optB88-vdW//rev-vdW-DF2 run on PdF2 [Pbca] (remark: not checked against measurements; counts from a falsely ferromagnetic state of an element; open d shells are described poorly without a U) finished: harmonic formation enthalpy at 298 K relative to solid Pd and gaseous F2 at 1 bar = -1.241 eV atom⁻¹
r²SCAN+rVV10 run on otherwise H-covered diamond(111), reaction C2H2(g) → C2H2* (addition to dangling bonds; one C atom bonds to each site) at two neighbouring top atoms (bare C and bare C), 0.88 nm² cell (remark: this method missed its lab check on barriers; a spin crossing wasn't calculated; a structure isn't fully relaxed; its electronic state is in doubt) finished: transition-state energy relative to the separated reactants = -0.15 eV